When C4H5F2NO2 [No. 14] (P = 1.5 GPa) is calculated with HSE06+D3(BJ) (remark: doubtful), the hole effective mass mh* harmonically averaged over directions is 7.647 mₑ. We ran MACE-MPA-0 (machine-learned potential) on RuNiCu3Al5 [P4mm] and found that its E_form is -0.4 eV/atom. We ran HISS on Ba5Mg [No. 65] and found that its bulk modulus B0 is 9 GPa. When C10H10Br6IN2P [No. 12] is calculated with HSE06+D3, the cell parameter a is 13.89 angstrom, the b lattice parameter is 7.204 angstrom, the c lattice constant is 10.04 angstrom, the crystal density is 2.647 g/cc, the mean nearest-neighbour distance is 1.432 angstrom and the angle between the a and c axes of the conventional cell is 96.81 degrees. We ran GGA-PBEsol on Sn2HgSeTe2 [No. 139] and found that its crystal density is 7.546 g/cc, its mean nearest-neighbour distance is 2.876 angstrom, its cell parameter a is 4.360 angstrom, its c lattice constant is 17.88 angstrom and its average nearest-neighbor distance at the 6-coordinate Sn site is 3.057 angstrom. We ran r²SCAN on CoNi2Si4 [No. 166] (using the PtNi2Si4 cell parameters) and found that its mean nearest-neighbour distance is 2.347 angstrom and its average nearest-neighbor distance at the 8-coordinate Co site is 2.394 angstrom. We ran r²SCAN on Mg6TiO8 [No. 225] and found that its E_form is -3.1 eV/atom. We ran GGA-PBEsol on InAl5P6 [No. 21] and found that its E_form is -0.5 eV/atom.